Computed values

Formula & Space group & System & Method & E(ε) − E(0) [meV per atom] & avg. in-plane stress (+ = tension) [GPa] \\
\hline
ordered ZnSe$_{0.5}$Te$_{0.5}$ & P3m1 & +1% biaxial strain in the (0001) plane & PBEsol+D3 & 1.701 & 1.038 \\